DFT results

hexagonal La2O3, Au(i) migration, 1- charge state by RPA+ on HSE06's orbitals (remark: In r2SCAN a form with the displaced host atom further from the guest, or the host further rearranged, lies up to 0.2 eV below the lowest compact form; this method missed its lab check) => (0 0 1) in-plane migration barrier 0.96 eV
fluorite-type CaF2, Ni(i) migration, neutral charge state by CCSD(T) embedded in RPA+ (remark: this method missed its lab check) => three-dimensional diffusion barrier 0.72 eV
MoS2 (space group P63/mmc), Zr migration by the interstitial mechanism, bulk 2H, charge +2, unpaired electrons: 2 by r²SCAN (remark: r2SCAN's barrier changed by -0.22 eV from the smaller supercell to the larger, so it may not be converged in the cell's size; The lowest form's or the saddle's largest moves, in the smaller cell and then in HSE06, add up to over 0.8 Å, so HSE06's value is less sure) => energy barrier for migration within the (0 0 1) plane 1.17 eV
3C-SiC, W(i) migration, 1+ charge state, unpaired electrons: 1 by CCSD(T) embedded in RPA+ (remark: HSE06's own value at that k-point differs by 0.38 eV from that with the cell's usual sampling, so the defect's levels disperse or its state differs; The program warned of embedding_orbital_count_uncertain; this method missed its lab check) => three-dimensional diffusion barrier 1.65 eV
bixbyite In2O3, vacancy-assisted diffusion of substitutional Ca on In sites, 4- charge state by RPA+ on HSE06's orbitals (remark: The guest and the vacancy have formal charges of one sign, so they may repel, and be kept together only by the definition; this method missed its lab check) => three-dimensional diffusion barrier 2.16 eV
anatase TiO2, Ag(i) migration, 1+ charge state by CCSD(T) embedded in RPA+ (remark: this method missed its lab check) => three-dimensional diffusion barrier 0.94 eV
ordered Sn0.75Ge0.25 (space group P-4m2), migration of the Sn vacancy, path: the easiest by r2SCAN on a learned potential's paths => E_m 0.39 eV
cubic antiperovskite Ca3GeO, migration of the O vacancy, ion charge: -2, path: the easiest by r2SCAN on a learned potential's paths => E_m 3.98 eV